Computed values

crystal  case  method  remark  result
bare (100) face of TiN  reaction [C4H9S]* + ZrCp(NMe2)3 → NMe2* + [C4H9S]Zr(C5H5)(NMe2)2 (ZrCp(NMe2)3 = (cyclopentadienyl)tris(dimethylamido)zirconium) at a full inhibitor layer of butanethiol (bound by BuSH → C4H9S* + ½ H2; 5.6 per nm²), less one molecule per cell,, 1.78 nm² slab cell, gas phase at 10 Pa  transition-state theory on r²SCAN+rVV10  not checked against measurements; from a constrained structure, not a true saddle; its electronic state is in doubt; the final products' energy is unknown; the reference layer relaxed to a lower form; with estimated vibrations  log10(r_net / s⁻¹) per site at 150 °C, competing reactions neglected -53.9; log10(r_net / s⁻¹) per site at 250 °C, competing reactions neglected -44.9; log10(r_net / s⁻¹) per site at 350 °C, competing reactions neglected -38.8
bare Ru(0001) surface  H2O adsorbed on a full inhibitor layer of isopropanol (bound by iPrOH → C3H7O* + ½ H2; 3.8 per nm²), lateral cell area: 1.57 nm²  rev-vdW-DF2//r²SCAN+rVV10  r2SCAN+rVV10 missed its lab check on layers' densities and losses; includes a rearrangement of the surface  molecular adsorption energy, E(surface + molecule) − E(surface) − E(molecule) -0.49 eV
amorphous HfO2 with a surface F density of 6.7 nm⁻²  reaction [C6H7N]* + HfCl4 → [C6H7N]·HfCl4 at a full inhibitor layer of aniline (bound by aniline → aniline*; 3.3 per nm²), less one molecule per cell,, lateral cell area: 1.19 nm²  r²SCAN+rVV10  not checked against measurements; one patch of a glass that a learned potential made; the slab has a lower form  transition-state level, with the zero of energy at the separated reactants -0.18 eV; Ea from the adsorbed state 1.19 eV; ΔE_rxn (separated reactants → adsorbed products) -0.61 eV; ΔEr for non-interacting reactants going to non-interacting products 0.64 eV
dehydrated a-SiO2 (1.4 free OH nm⁻², strained and exposed Si)  reaction [C4H9S]* + Ru(EtCp)2 → EtCp* + [C4H9S]Ru(EtCp) (Ru(EtCp)2 = bis(ethylcyclopentadienyl)ruthenium) at a full inhibitor layer of butanethiol (bound by BuSH → C4H9S* + H*; 0.7 per nm²), lateral cell area: 1.45 nm²  r²SCAN+rVV10  not checked against measurements; one patch of a glass that a learned potential made; the slab has a lower form  ΔE_rxn (separated reactants → adsorbed products) 0.82 eV; ΔEr for non-interacting reactants going to non-interacting products 2.24 eV
(2×1)-O/W(110) with 1/2 ML of O at 3-fold sites  reaction C4H9S* → C4H8 + S* + H* at a full inhibitor layer of butanethiol (bound by BuSH → C4H9S* + ½ H2; 5.3 per nm²), lateral cell area: 1.70 nm²  transition-state theory on rev-vdW-DF2//r²SCAN+rVV10  r2SCAN+rVV10 missed its lab check on layers' densities and losses; a higher saddle may lie on the way; with estimated vibrations  forward Arrhenius activation energy at 250 °C 1.64 eV; lg(k_forward/s⁻¹) at 250 °C -2.1